According to HSE06 hybrid DFT, CdZn5SSe5 (Cm, No. 8) (+1.2% [001]/[010] shear strain) has a calculated energy gap of 2.38 eV.
According to rVV10, InSe (C2/m, No. 12) has a V/N of 30.9 Å³ per atom.
At the DFT (PBEsol) level, MgCd3S3Se (P3m1) (+2.4% biaxial strain in the (0001) plane) (remark: without LO-TO splitting) shows a highest phonon wavenumber at q = 0 (without LO–TO splitting) of 303 1/cm.
At the HSE06 hybrid DFT level, Lu2PtO2 (I4/mmm, No. 139) shows a calculated energy gap of 0.00 eV.
According to rev-vdW-DF2, Mg3Y6Al2In (Immm, No. 71) has a D(E) averaged from about 0.4 eV below to about 0.4 eV above EF of 0.653 states/eV per atom.
At the HSE06 hybrid DFT level, CaSr3S4 (P4/mmm) (remark: without LO-TO splitting) shows a highest phonon wavenumber at q = 0 (without LO–TO splitting) of 281 1/cm.
According to DFT (PBEsol), ordered Rb2Sn0.5Ge1.5SbBi (Cm, No. 8) has a V/N of 35.4 Å³ per atom.
According to HISS+SOC, Mg2VN3 (C2/c, No. 15) has a calculated Eg^dir of 2.255 eV.